1. reaction Ti(N(CH3)2)2Cl2(g) + 3 SiH2I2(g) → TiSi2(s) + 2 CH3NCH2(g) + SiCl2(g) + H2(g) + 6 HI(g): ωB97M(2) with measured sublimation enthalpies and rev-vdW-DF2's formation energy of the solid (remark: the same calculation in ωB97M-V missed its lab check) 298 K reaction enthalpy 7.31 eV
2. reaction 1/3 AlH3(N(CH3)3)(g) + 1/4 [CuCl]4(g) → Cu(s) + 1/3 AlCl3(g) + 1/3 N(CH3)3(g) + 1/2 H2(g): ωB97M(2) with measured sublimation enthalpies (remark: the same calculation in ωB97M-V missed its lab check) 298 K reaction enthalpy -0.76 eV
3. reaction Ni(tmeda)Cl2(g) + 6 [AlH(CH3)2]2(g) → NiAl3(s) + 7 Al(CH3)3(g) + 2 Al(CH3)2Cl(g) + CH3N(CH3)CH2CH2NCH2(g) + 13/2 H2(g), tmeda: tetramethylethylenediamine: ωB97M-V with measured sublimation enthalpies and rev-vdW-DF2's formation energy of the solid (remark: this method missed its lab check) 298 K reaction enthalpy 1.72 eV
4. the reaction Pt(CH3)2(cod)(g) + 1/2 CH3OH(g) → Pt(s) + 5 C2H2(g) + 1/2 CO(g) + 5 H2(g), cod: 1,5-cyclooctadiene: CCSD(T) with measured sublimation enthalpies 298 K reaction enthalpy 11.06 eV
5. reaction Ni(acac)2(g) + 1/2 Si2H6(g) → NiSi(s) + 2 Hacac(g) + 1/2 H2(g), Hacac: acetylacetone (enol), acac: acetylacetonate: ωB97M(2) with measured sublimation enthalpies and rev-vdW-DF2's formation energy of the solid (remark: the same calculation in ωB97M-V missed its lab check) 298 K reaction enthalpy -1.22 eV
6. reaction MoI4(g) + 12 SiHCl3(g) → MoSi2(s) + 6 SiCl4(g) + 4 SiCl3I(g) + 6 H2(g): ωB97M-V with measured sublimation enthalpies and rev-vdW-DF2's formation energy of the solid (remark: this method missed its lab check) 298 K reaction enthalpy -3.99 eV
7. reaction 5 MoH2Cp2(g) + 9 SiH2Cl2(g) → Mo5Si3(s) + 10 CpH(g) + 6 SiHCl3(g) + 6 H2(g): ωB97M-V with measured sublimation enthalpies and rev-vdW-DF2's formation energy of the solid (remark: this method missed its lab check) 298 K reaction enthalpy -5.69 eV
8. the reaction ScCp2Cl(g) + 4 Al(CH3)3(g) → Al3Sc(s) + AlCl(g) + 22/5 CpH(g) + 49/5 H2(g): CCSD(T) with measured sublimation enthalpies and rev-vdW-DF2's formation energy of the solid 298 K reaction enthalpy 8.98 eV